Calculated properties

At the r2SCAN+rVV10 on rev-vdW-DF2 geometries level, an ordered monolayer of the phosphonic acid C18H39O3P (R-PO(OH)2 → RPO3* + H2, R = octadecyl) on adsorbate-free Ir(111) surface (coverage 3.93 molecules nm⁻², 1 per surface cell) (remark: this kind of calculation missed its lab check; such changes were mostly too negative) shows a work function shift relative to the uncoated surface of -1.63 eV.